Simulation summary

Sc4AgZn(1 1 0) slab (space group No. 123), 4.6 Å slab by DFT-r2SCAN → mean NN distance 2.767 Å, film thickness measured between the outermost atomic centers 2.283 Å, shortest interatomic contact 2.755 Å
TaNbCo(1 1 0) slab (space group No. 69), 4.3 Å slab by DFT-r2SCAN → mean NN distance 2.412 Å, film thickness measured between the outermost atomic centers 2.956 Å, shortest interatomic contact 2.362 Å
Sr6GeN2(0 1 0) slab (space group No. 12), 10.5 Å slab by DFT-r2SCAN → mean NN distance 2.571 Å, film thickness measured between the outermost atomic centers 8.275 Å, shortest interatomic contact 2.394 Å
IrRhZn4Si2(11-20) slab (space group No. 187), 4.0 Å slab by DFT-r2SCAN → mean NN distance 2.367 Å, film thickness measured between the outermost atomic centers 2.386 Å, shortest interatomic contact 2.252 Å
CrCo3(1 0 0) slab (space group No. 139), 5.2 Å slab by DFT-PBEsol (remark: doubtful) → mean NN distance 2.400 Å, film thickness measured between the outermost atomic centers 3.453 Å, shortest interatomic contact 2.388 Å
LaSb2 (space group P4/nmm), (100) surface, 13.6 Å film by DFT-PBEsol → mean NN distance 3.131 Å, film thickness measured between the outermost atomic centers 11.61 Å, shortest interatomic contact 2.993 Å
MgPt2Ga(10-10) slab (space group No. 194), 11.0 Å slab by DFT-r2SCAN → mean NN distance 2.572 Å, film thickness measured between the outermost atomic centers 9.612 Å, shortest interatomic contact 2.471 Å
CsRbTlSb(0 1 0) slab (space group No. 44), 6.2 Å slab by DFT-HSE06 → mean NN distance 3.381 Å, film thickness measured between the outermost atomic centers 4.913 Å, shortest interatomic contact 3.020 Å
Pt5Ag(1 0 0) slab (space group No. 65), 7.9 Å slab by DFT-r2SCAN → mean NN distance 2.719 Å, film thickness measured between the outermost atomic centers 6.550 Å, shortest interatomic contact 2.679 Å
MgSnGe2O6 (space group C2/c), (001) surface, 8.0 Å film by DFT-HSE06 → mean NN distance 1.794 Å, film thickness measured between the outermost atomic centers 6.955 Å, shortest interatomic contact 1.703 Å
Rh2NiZn3 (space group P-3m1), (10-10) surface, 7.2 Å film by DFT-r2SCAN → mean NN distance 2.478 Å, film thickness measured between the outermost atomic centers 5.968 Å, shortest interatomic contact 2.367 Å
CoPdNi2 (space group R3m), (11-20) surface, 3.8 Å film by DFT-PBEsol → mean NN distance 2.355 Å, film thickness measured between the outermost atomic centers 2.739 Å, shortest interatomic contact 2.155 Å
MnFe2Ni3(1 1 0) slab (space group No. 38), 6.1 Å slab by DFT-PBEsol → mean NN distance 2.383 Å, film thickness measured between the outermost atomic centers 4.987 Å, shortest interatomic contact 2.292 Å
erbium oxyselenide(11-20) slab (space group No. 164), 3.7 Å slab by DFT-PBEsol → mean NN distance 2.246 Å, film thickness measured between the outermost atomic centers 2.236 Å, shortest interatomic contact 2.082 Å
Ta2NbW3(0 1 0) slab (space group No. 65), 13.6 Å slab by DFT-r2SCAN → mean NN distance 2.755 Å, film thickness measured between the outermost atomic centers 11.37 Å, shortest interatomic contact 2.731 Å
Ru4Ir4Ni(0 0 1) slab (space group No. 139), 3.8 Å slab by DFT-r2SCAN → mean NN distance 2.505 Å, film thickness measured between the outermost atomic centers 1.796 Å, shortest interatomic contact 2.500 Å
InAu2Sb(11-20) slab (space group No. 187), 6.5 Å slab by DFT-r2SCAN → mean NN distance 2.763 Å, film thickness measured between the outermost atomic centers 4.651 Å, shortest interatomic contact 2.705 Å
TlTaF6(11-20) slab (space group No. 166), 11.6 Å slab by DFT-PBEsol → mean NN distance 2.023 Å, film thickness measured between the outermost atomic centers 10.50 Å, shortest interatomic contact 1.885 Å
GdTiO3(0 0 1) slab (space group No. 62), 5.3 Å slab by DFT-PBEsol → mean NN distance 1.978 Å, film thickness measured between the outermost atomic centers 4.344 Å, shortest interatomic contact 1.839 Å
Mg5Zn4Al4(1 0 1) slab (space group No. 87), 7.6 Å slab by DFT-r2SCAN → mean NN distance 2.633 Å, film thickness measured between the outermost atomic centers 5.930 Å, shortest interatomic contact 2.545 Å
ScMnGe(10-10) slab (space group No. 189), 11.3 Å slab by DFT-PBEsol → mean NN distance 2.552 Å, film thickness measured between the outermost atomic centers 10.12 Å, shortest interatomic contact 2.435 Å
ordered Mg0.25Cd0.75S0.75Se0.25(0 1 0) slab (space group No. 8), 10.3 Å slab by DFT-HSE06 → mean NN distance 2.480 Å, film thickness measured between the outermost atomic centers 8.951 Å, shortest interatomic contact 2.377 Å
ScAgTe2(10-10) slab (space group No. 164), 10.8 Å slab by DFT-HSE06 → mean NN distance 2.903 Å, film thickness measured between the outermost atomic centers 9.745 Å, shortest interatomic contact 2.826 Å
dilithium oxide(0 0 1) slab (space group No. 136), 13.8 Å slab by DFT-HSE06 → mean NN distance 1.845 Å, film thickness measured between the outermost atomic centers 12.05 Å, shortest interatomic contact 1.742 Å